Computed values

[DFT-HSE06] BBi₂Sc₄ (I4/mmm, #139), tin replacing bismuth, 1 in 10: substitution energy E_sub = -0.2 eV
[rVV10] HfNbS₈Sn₂ (P3m1, #156), tellurium replacing sulfur (site 7 of 8), 1 in 24 (remark: doubtful: the cells may differ in a second way, such as a distortion that only some of them made, so their differences needn't come from the stated change): substitution energy E_sub = 1.1 eV
[PET-OMat-S (machine-learned potential)] CoRu₃V₄ (P4/mmm, #123), molybdenum replacing ruthenium (8-fold site), 1 in 12: substitution energy E_sub = -0.2 eV
[DFT (LDA)] beta-FeSi₂, gold replacing iron (site 2 of 2), 1 in 8 (remark: doubtful: it includes the strain energy of another functional's geometry): substitution energy E_sub = 3.4 eV
[DFT-PBEsol] D03 AlFe₃, manganese replacing aluminum, 1 in 8: substitution energy E_sub = 1.0 eV
[DFT-r2SCAN] N₅Ti₂VZr₂ (R3̄m, #166), sodium replacing zirconium, 1 in 8 (remark: doubtful: the cells may differ in a second way, such as a distortion that only some of them made, so their differences needn't come from the stated change): substitution energy E_sub = 1.7 eV
[DFT-PBEsol] Hg₃Se₂Te (Pmm2, #25), aluminum replacing mercury (site 4 of 4), 1 in 12 (remark: doubtful): substitution energy E_sub = -0.9 eV
[PET-MAD-S 1.6 (machine-learned potential)] Ti2Rh (I4/mmm), Zn substituting for Rh, 1 in 9: substitution energy E_sub = 1.6 eV
[DFT-HSE06] HgPd₅Se (P4/mmm, #123), iodine replacing selenium, 1 in 4 (remark: doubtful: it includes the strain energy of another functional's geometry): substitution energy E_sub = 1.3 eV
[r2SCAN+SOC] Ti8CN4 (P-4m2), Nb substituting for Ti (site 4 of 4), 1 in 16: substitution energy E_sub = 0.7 eV
[DFT-r2SCAN] AuInSe₃Sn (Cmcm, #63), lead replacing tin, 1 in 6: substitution energy E_sub = -0.4 eV
[DFT-r2SCAN] Fe₆ScSn₆ (P6/mmm, #191), bismuth replacing tin (site 3 of 3), 1 in 18: substitution energy E_sub = 0.7 eV